Calculated properties

Compound; System; Theory; Remark; Result
a-InGaO (In:Ga = 3:1); "O atom (bonded to 3 In; 3.70 Å from the defect) at an O vacancy (charge +2; the missing O was bonded to 3 In and 1 Ga; nearest metals In at 2.4 Å, In at 2.4 Å, In at 2.7 Å, Ga at 3.0 Å and Ga at 3.5 Å)"; r²SCAN; "such values missed their lab check; a learned potential made the glass; includes a lasting rearrangement of the glass"; "nuclear quadrupole coupling constant C_Q of ¹⁷O 4.21 MHz; η (EFG) 0.84"
bare m-ZrO2(-111) surface; "surface Zr atom (bonded to 6 O, and to F of the adsorbate; 1.6 Å below the adsorbate-free surface's top heavy atom; one of 2 alike) beside reacted ClF3 (split into ClF (on O and Zr) and 2 × F (on Zr)), adsorption density 0.75 nm⁻²"; r2SCAN ΔSCF on r2SCAN+rVV10 geometries; "its lab check passed, but had no case like this; its calibration, in a metal, may not carry over; other products may be lower; less sure for a transition metal in a compound"; EB(Zr 3d5/2) (adsorbate-free surface E_vac = 0, calibrated to one experimental line) 186.79 eV